r2SCAN meta-GGA gives a Ga atom (bonded to 4 O; to 5 O without the defect; 2.51 Å from the defect) at an O vacancy (charge 0; the missing O was bonded to 3 In and 1 Ga; nearest metals In at 1.9 Å, In at 2.0 Å, In at 2.5 Å, Ga at 2.5 Å and Ga at 2.9 Å) in InGaZnO4 with an amorphous structure (remark: such values missed their lab check; a learned potential made the glass; the sign means little, as η is near 1) a ⁷¹Ga C_Q of -17.2 MHz and a η (EFG) of 0.92.